DFT results

gas-phase fragmentation of the MoO2Cl(OH)⁻ anion to O⁻ and neutral MoOCl(OH); ωB97M-V//ωB97X-D3(BJ) (remark: not checked against measurements; unsure, as CCSD(T) disagrees); dissociation energy at 0 K: 6.74 eV